Computed values

## InGaSb2 (Cm), (010) surface, 8.6 Å film
PBE+D4 results
WF: 4.4 eV

## hexagonal MoNbS$_2$Se$_2$ (P-6m2, No. 187), neutral Nb-on-Mo antisite, 24-atom cell, from the pure elements
DFT-LDA results
remark: doubtful: it includes the strain energy of another functional's geometry
defect formation enthalpy ΔH$_f$: -0.5 eV

## hexagonal ZrN (P6$_3$/mmc, No. 194), neutral H in an interstitial position, 36-atom cell, Zr-rich
DFT (r2SCAN) results
remark: doubtful: it includes the strain energy of another functional's geometry
defect formation enthalpy ΔH$_f$: 0.5 eV

## hexagonal Mn$_6$NdSiGe$_5$ (P-6m2, No. 187)
DFT (PBE) results
enthalpy of formation: -0.3 eV per atom